First-principles data

antipolar orthorhombic (Pbca) Hf0.5Zr0.5O2 with Sr on 6.25% of the cation sites and compensating vacancies on 3.12% of the O sites, clamped to the polar phase's (001) plane at -2% biaxial strain, in its own lowest orientation, one quasi-random Hf15Zr15Sr2O62 cell by r2SCAN+rVV10 => average AIM (Bader) charge of Sr 1.60 e, average AIM (Bader) charge of Hf 2.72 e, average AIM (Bader) charge of Zr 2.68 e, average AIM (Bader) charge of O -1.36 e
ZrO₂ in the antipolar Pbca phase with Sr substituting on 3.12% of cation sites and O-site vacancies on 1.56% (compensating) plus 3.12% (uncompensated) of O sites, stress-free, one quasi-random Zr31SrO61 cell by r2SCAN+rVV10 => average AIM (Bader) charge of Sr 1.54 e, average AIM (Bader) charge of Zr 2.61 e, average AIM (Bader) charge of O -1.35 e